DFT results

Hg₄SrBiAs (No. 166), (2+2) SL
functional: hybrid DFT (HSE06)
remark: doubtful: it includes the strain energy of another functional's geometry
ΔE_f: -0.21 eV/atom

Ag₃Sn (No. 139)
functional: mBEEF
remark: doubtful: it includes the strain energy of another functional's geometry
ΔE_f: -0.02 eV/atom
expt.: Ag3Sn (ε, Pmmn): formation enthalpy = -16.7 kJ/mol (298 K, nominal composition Ag0.744Sn0.256, tin solution calorimetry)

Ba₂La₄FeCo (No. 160), (1+1) SL
functional: r²SCAN+rVV10
ΔE_f: 0.22 eV/atom

BaSrCaMg (No. 99), (1+1) SL
functional: MACE-MPA-0 (machine-learned potential)
ΔE_f: -0.01 eV/atom